DFT results

crystal	symmetry	case	method	result
HfBa2STe2Se	Immm, #71	-	r²SCAN	calculated band gap 0.56 eV
Al2CoFe4	R-3m, #166	pressure: 2 GPa	PBEsol+SOC	net moment 1.06 μB per atom
Ru3SrBa2O9	R-3m, #166	-	r²SCAN	lattice constant a 5.696 Å; lattice constant c 21.51 Å; density 6.670 g/cm³; mean distance to the nearest neighbour 2.156 Å
Cd4BeSe3Te2	Imm2, #44	-	r²SCAN	mean electron mass 0.12 electron masses